Computed values

Q: What does r2SCAN meta-GGA give for RuCr3Nb4 (Pmmm, No. 47)?
A: The volume magnetization μ0M is 0.15 T and the Fermi-level spin polarization is -47 %.

Q: What does r2SCAN meta-GGA give for AgRuO4 (I-4)?
A: The volume magnetization μ0M is 0.12 T and the Fermi-level spin polarization is 94 %.